First-principles data

WC run on In₄GaTe₃Se₂(112̄0) surface in R3̄m, No. 166, 4.2 Å thick film (remark: doubtful: it includes the strain energy of another functional's geometry) finished: surface energy γ = 0.28 J/m^2
HSE12+SOC run on Ti₂NbB₄(100) surface in Immm, No. 71, 7.6 Å thick film finished: calculated band gap E_g = 0.00 eV
LAK run on MgPb₆S₇(100) surface in C2/m, No. 12, 12.9 Å thick film finished: EA = 2.87 eV
DFT-r2SCAN run on La₂Ag₃InAl₄ in P4̄m2, No. 115, Ag_{La}×, 30-atom supercell finished: average outward displacement of the defect's nearest neighbors = 0.006 Å, maximum atomic displacement in the host lattice = 0.072 Å
DFT-HSE06 run on Ba2TiO4 in P21/c, Sc substituting for Ba (6-fold site), 1 in 8 finished: calculated largest energy gap near the Fermi level = 3.928 eV, calculated energy gap between occupied and unoccupied states = 1.436 eV, total spin moment per cell = 1 Bohr magnetons, largest single-site spin moment (m_max) = 0.426 Bohr magnetons
HSE06@PBE run on monoclinic AlNbO4 in C2/m finished: calculated smallest direct gap = 5.786 eV
PBEsol+D3(BJ) run on CsNa₂H₃ in Immm, No. 71, V_{Cs}×, 30-atom host supercell, chemical potentials taken from the elemental phases (remark: doubtful: it includes the strain energy of another functional's geometry) finished: formation enthalpy = 3.28 eV
DFT-r2SCAN run on RuIr₈(110) surface in I4/mmm, No. 139, 17.2 Å thick film finished: calculated band gap E_g = 0.00 eV
DFT-PBEsol run on Co3PtNi2 in I41/amd, (001) surface, 5.3 Å film (remark: doubtful) finished: net magnetization = 1.29 μB per atom
r2SCAN0 run on V2OF4 in P-1 finished: calculated largest energy gap near the Fermi level = 4.038 eV, calculated energy gap between occupied and unoccupied states = 4.038 eV, largest single-site spin moment (m_max) = 1.608 Bohr magnetons
DFT-HSE06 run on MgZr₄Cu(101) surface in P4/mmm, No. 123, 12.1 Å thick film finished: calculated band gap E_g = 0.00 eV
r2SCAN+rVV10 run on NbWS3Se in P3m1 finished: cell parameter a = 3.285 Å, lattice constant c = 24.96 Å
TPSSh run on PbTiO₃ in P2₁/m, No. 11, V_{O}× (2-fold site), 30-atom supercell finished: calculated energy gap between occupied and unoccupied states = 1.878 eV
DFT-PBEsol run on CaSnP₂O₈ in C2/m, No. 12 finished: absorption edge at α = 10 μm⁻¹ = 4.827 eV, optical reflectance for 589 nm light = 8.262 %, index of refraction n for 589 nm light = 1.807, extinction coefficient at 589 nm = 0.000, index of refraction n for 193 nm light = 1.899, extinction coefficient at 193 nm = 0.231
DFT-r2SCAN run on TaNb₅C₆ in R32, No. 155, O_{C} (site 3 of 3), 1 out of 12 finished: cell parameter a = 6.399 Å, lattice constant c = 13.31 Å, mean dopant–neighbour distance over the 5 closest atoms = 2.202 Å, ΔV_atom/V_atom = -0.273 %
DFT-HSE06 run on HfAgZn in I4mm, (100) surface, 7.6 Å film finished: WF = 3.88 eV